Computed values

When monoclinic CdHgSeTe in Cm, monoclinic is calculated with PET-OMAD-S (machine-learned potential), the VRH shear modulus G is 13.34 GPa, the polycrystalline Young's modulus (Hill) is 36.40 GPa and the Voigt-Reuss-Hill Poisson ratio ν_VRH is 0.364.

When monoclinic Al3GaSi2O10 in Cm, monoclinic is calculated with DFT-PBEsol, the VRH shear modulus G is 110.1 GPa, the polycrystalline Young's modulus (Hill) is 283.0 GPa, the maximum zone-centre vibrational frequency of the computational cell is 962.6 cm⁻¹, the enthalpy of mixing ΔH_mix from the Cmcm end members Al2SiO5 and Ga2SiO5 is 4.968 meV atom⁻¹, the Voigt-Reuss-Hill Poisson ratio ν_VRH is 0.285 and the polycrystalline longitudinal sound velocity is 9.559 km/s.

We ran PET-OMat-S (machine-learned potential) on Cs2ZnSnTe2Se2 in C2 and found that its VRH shear modulus G is 6.69 GPa, its polycrystalline Young's modulus (Hill) is 17.48 GPa, its maximum zone-centre vibrational frequency of the computational cell is 217.4 cm⁻¹, its enthalpy of mixing ΔH_mix from the I-42m end members Cs2ZnSnTe4 and Cs2ZnSnSe4 is 10.06 meV atom⁻¹, its Voigt-Reuss-Hill Poisson ratio ν_VRH is 0.307 and its polycrystalline longitudinal sound velocity is 2.244 km/s.

When hexagonal K2HfH6 in P-62m, hexagonal is calculated with SevenNet-l3i5 (machine-learned potential), the VRH shear modulus G is 19.22 GPa, the polycrystalline Young's modulus (Hill) is 47.20 GPa, the elastic stiffness coefficient c11 is 55.54 GPa, the elastic stiffness coefficient c12 is 20.80 GPa, the elastic stiffness coefficient c13 is 5.22 GPa and the elastic stiffness coefficient c33 is 88.05 GPa.